Calculated properties

low-density a-InGaZnO₄ model with ρ = 4.75 g·cm⁻³, O atom (bonded to 2 Ga and 1 Zn; 2.56 Å from the defect) at an O vacancy (charge +2; the missing O was bonded to 1 In, 1 Ga and 1 Zn; nearest metals In at 2.3 Å, Zn at 2.4 Å, Ga at 2.7 Å, Zn at 2.9 Å and Zn at 3.5 Å)
functional: LAK on r2SCAN geometries
remark: such values missed their lab check; a learned potential made the glass; includes a lasting rearrangement of the glass
¹⁷O quadrupolar coupling constant C_Q: 5.40 MHz